We ran r²SCAN on monoclinic YCuGe2 [P2_1/m] and found that its Drude plasma frequency is 2.52 eV, its Fermi-surface rms average of vF is 5.73 ×10⁵ m/s, its bulk resistivity × electron mean free path is 48.0 ×10⁻¹⁶ Ω m², its minimum plasma frequency is 2.03 eV, its ωp,max is 2.73 eV and its ρλ product along the best axis is 39.2 ×10⁻¹⁶ Ω m².

When monoclinic Ta2V4Ga3N3 [C2/c] is calculated with r²SCAN, the Drude plasma frequency is 2.64 eV, the Fermi-surface rms average of vF is 2.79 ×10⁵ m/s, the bulk resistivity × electron mean free path is 21.3 ×10⁻¹⁶ Ω m², the minimum plasma frequency is 1.47 eV, the ωp,max is 3.12 eV and the ρλ product along the best axis is 15.7 ×10⁻¹⁶ Ω m².

When VNi4Pt4 [I4/mmm] is calculated with r²SCAN, the Drude plasma frequency is 4.73 eV, the Fermi-surface rms average of vF is 3.91 ×10⁵ m/s, the bulk resistivity × electron mean free path is 9.97 ×10⁻¹⁶ Ω m², the minimum plasma frequency is 4.38 eV, the ωp,max is 5.35 eV and the ρλ product along the best axis is 8.17 ×10⁻¹⁶ Ω m².

We ran r2SCAN+U on monoclinic CrV2O6 [C2/m] and found that its Drude plasma frequency is 1.56 eV, its Fermi-surface rms average of vF is 2.04 ×10⁵ m/s, its bulk resistivity × electron mean free path is 45.0 ×10⁻¹⁶ Ω m², its minimum plasma frequency is 0.50 eV, its ωp,max is 2.52 eV and its ρλ product along the best axis is 18.6 ×10⁻¹⁶ Ω m².